DFT results

Calculations on perovskite (SrTiO3)_4 containing 1 substitutional Zr at Ti positions ((110) epilayer on SrRuO3 with no strain relaxation, space group P1, pseudocubic axes chosen so that a ≤ b) with GGA-PBEsol (remark: not checked against measurements; for one orientation of the dopants; the cell is polar, so this may be a frozen ferroelectric's response; omits the quantum motion that keeps real SrTiO3 non-polar; includes local shifts around the defects) yield a P_ion (formal charges) of 13.6 μC/cm2.